Calculated properties

HSE12s+SOC run on Ti2Mo3Si4 in P21/c, (010) surface, 13.2 Å film finished: theoretical band gap = 0.0 eV
HSE12s run on Y3Co2Ni in P4/mmm, (110) surface, 9.4 Å film finished: theoretical band gap = 0.0 eV
hybrid DFT (HSE06) run on monoclinic magnesium sesquicarbide (Mg2C3) in C2/m, #12 finished: theoretical band gap = 2.3 eV
HISS run on tetragonal SnRu5Hf4 in P4/mmm, #123 finished: theoretical band gap = 0.0 eV
HISS run on TaAlB in Cmcm, (100) surface, 8.2 Å film finished: theoretical band gap = 0.0 eV
DFT-PBEsol run on (0 1 0) orthorhombic FeSc3C4 surface in Immm, #71, 8.6 Å thin film finished: theoretical band gap = 0.0 eV; vs measured: bulk FeSc3C4 (Immm): band gap = 0 eV (a metal, no gap)
hybrid DFT (HSE06) run on FrCrSe2 in R-3m, (11-20) surface, 3.9 Å film finished: theoretical band gap = 0.0 eV
hybrid DFT (HSE06) run on (11-20) trigonal NiCo2TaSi5 surface in P3m1, #156, 7.6 Å thin film finished: theoretical band gap = 0.0 eV
hybrid DFT (HSE06) run on (11-20) rhombohedral Cd5SSeTe3 surface in R3m, #160, 4.4 Å thin film finished: theoretical band gap = 2.8 eV
hybrid DFT (HSE06) run on (0 0 1) tetragonal MoV2O6 surface in P42/mnm, #136, 12.3 Å thin film finished: theoretical band gap = 0.0 eV
hybrid DFT (HSE06) run on (1 0 0) tetragonal In7Pd2Ca surface in I4/mmm, #139, 6.9 Å thin film finished: theoretical band gap = 0.0 eV
HISS run on Hf2Zn3, (001) film, about 8 Å thick finished: theoretical band gap = 0.0 eV